CdSe (P3_221), temperature: 600, bands: hse06, doping: 21
functional: Boltzmann transport at a constant relaxation time (r2SCAN's bands fitted to HSE06's, with spin-orbit coupling)
peak thermoelectric power factor (PF) for electrons at 600 K with a constant relaxation time of 10 fs: 3.4 μW/(cm K²)
maximum n-type power factor along the best axis at 600 K (τ = 10 fs): 3.6 μW/(cm K²)
n-type power factor anisotropy at 600 K (best-axis peak over worst-axis value at the same doping): 1.1
p-type Seebeck coefficient S (CRTA, p = 10²¹ cm⁻³, T = 600 K): 82 μV K⁻¹
hole conductivity effective mass at p = 10²¹ cm⁻³ and 600 K: 0.88 m₀
Fermi surface complexity factor at a hole concentration of 10²¹ cm⁻³ and 600 K: 2.1

Cs2Li2TiO4 (P-1)
functional: Boltzmann transport at a constant relaxation time (r2SCAN's bands fitted to HSE06's, with spin-orbit coupling)
peak thermoelectric power factor (PF) for electrons at 600 K with a constant relaxation time of 10 fs: 8.3 μW/(cm K²)
maximum n-type power factor along the best axis at 600 K (τ = 10 fs): 12.6 μW/(cm K²)
p-type power factor maximised over carrier concentration at 600 K for a 10 fs scattering time: 11.2 μW/(cm K²)
maximum p-type power factor along the best axis at 600 K (τ = 10 fs): 19.0 μW/(cm K²)
electron transport effective mass at 600 K and a carrier density of 10²¹ cm⁻³: 1.38 m₀
n-type Seebeck coefficient S (CRTA, n = 10²¹ cm⁻³, T = 600 K): -41.5 μV K⁻¹

FeSi-type RuSi (P2_13)
functional: Boltzmann transport at a constant relaxation time (r2SCAN's bands fitted to HSE06's, with spin-orbit coupling)
peak thermoelectric power factor (PF) for electrons at 600 K with a constant relaxation time of 10 fs: 86.9 μW/(cm K²)
maximum n-type power factor along the best axis at 600 K (τ = 10 fs): 86.9 μW/(cm K²)
p-type power factor maximised over carrier concentration at 600 K for a 10 fs scattering time: 41.2 μW/(cm K²)
maximum p-type power factor along the best axis at 600 K (τ = 10 fs): 41.2 μW/(cm K²)
Seebeck coefficient α (no doping, 600 K): 11 μV K⁻¹
electron transport effective mass at 600 K and a carrier density of 10²¹ cm⁻³: 1.80 m₀

ordered Cd0.8Zn0.2S (R3m)
functional: Boltzmann transport at a constant relaxation time (r2SCAN's bands fitted to HSE06's, with spin-orbit coupling)
peak thermoelectric power factor (PF) for electrons at 600 K with a constant relaxation time of 10 fs: 4.6 μW/(cm K²)
maximum n-type power factor along the best axis at 600 K (τ = 10 fs): 4.8 μW/(cm K²)
p-type power factor maximised over carrier concentration at 600 K for a 10 fs scattering time: 27.5 μW/(cm K²)
maximum p-type power factor along the best axis at 600 K (τ = 10 fs): 32.5 μW/(cm K²)
hole conductivity effective mass at p = 10²¹ cm⁻³ and 600 K: 1.42 m₀
p-type Seebeck coefficient S (CRTA, p = 10²¹ cm⁻³, T = 600 K): 117.6 μV K⁻¹

CsZnTiOF5 (Imma)
functional: Boltzmann transport at a constant relaxation time (r2SCAN's bands fitted to HSE06's, with spin-orbit coupling)
peak thermoelectric power factor (PF) for electrons at 600 K with a constant relaxation time of 10 fs: 67.6 μW/(cm K²)
maximum n-type power factor along the best axis at 600 K (τ = 10 fs): 201.9 μW/(cm K²)
p-type power factor maximised over carrier concentration at 600 K for a 10 fs scattering time: 55.4 μW/(cm K²)
maximum p-type power factor along the best axis at 600 K (τ = 10 fs): 152.0 μW/(cm K²)
electron transport effective mass at 600 K and a carrier density of 10²¹ cm⁻³: 1.83 m₀
n-type Seebeck coefficient S (CRTA, n = 10²¹ cm⁻³, T = 600 K): -209.4 μV K⁻¹

Cs4Ti3S14 (C2/c)
functional: Boltzmann transport at a constant relaxation time (r2SCAN's bands fitted to HSE06's, with spin-orbit coupling)
peak thermoelectric power factor (PF) for electrons at 600 K with a constant relaxation time of 10 fs: 10.4 μW/(cm K²)
maximum n-type power factor along the best axis at 600 K (τ = 10 fs): 29.8 μW/(cm K²)
p-type power factor maximised over carrier concentration at 600 K for a 10 fs scattering time: 10.0 μW/(cm K²)
maximum p-type power factor along the best axis at 600 K (τ = 10 fs): 26.3 μW/(cm K²)
electron transport effective mass at 600 K and a carrier density of 10²¹ cm⁻³: 3.63 m₀
n-type Seebeck coefficient S (CRTA, n = 10²¹ cm⁻³, T = 600 K): -76.1 μV K⁻¹